{"formula": "Ti3GaC", "sg": "Cmmm", "case": "neutral antisite Ti on the Ga sublattice (Ti_Ga), supercell size: 30 atoms", "xc": "MS1", "electronic density of states near the Fermi level (within about 0.4 eV) [states/eV per atom]": 0.665}
{"formula": "KNCO", "sg": "R3m", "case": "Si substituting for N, 1 in 16", "xc": "DFT-LDA", "remark": "doubtful: it includes the strain energy of another functional's geometry", "substitutional energy [eV]": 4.77}
{"formula": "Y3ScAg2", "sg": "P4/mmm", "case": "(101) facet, 13.6-Å-thick slab", "xc": "hybrid DFT (HSE06)", "electronic density of states near the Fermi level (within about 0.2 eV) [states/eV per atom]": 0.739}
{"formula": "Fe2Co3", "case": "film, in (0001) orientation,, thickness ≈ 10 Å, indexed as {111} in the underlying cubic cell, Ru substituted for the outermost Fe", "xc": "PBEsol+SOC", "calculated band gap Eg [eV]": 0.00}
{"formula": "W2Mo2Ir3Pt", "sg": "Pmm2", "case": "neutral vacant W site (Va_W), supercell size: 32 atoms", "xc": "r2SCAN+rVV10", "electronic density of states near the Fermi level (within about 0.4 eV) [states/eV per atom]": 0.659}
{"formula": "AgInSeTe", "sg": "R3m", "case": "I replacing Te (I_Te), sublattice concentration 1/7", "xc": "DFT (PBEsol)", "electronic density of states near the Fermi level (within about 0.4 eV) [states/eV per atom]": 0.242}
{"formula": "KMnF4", "sg": "P21/c", "xc": "DFT (PBEsol)", "net spin moment [μB per atom]": 0.67}
{"formula": "BSe (boron monoselenide)", "sg": "Fmm2", "xc": "revTPSS", "hole conductivity effective mass (directional harmonic mean) [m0]": 0.753}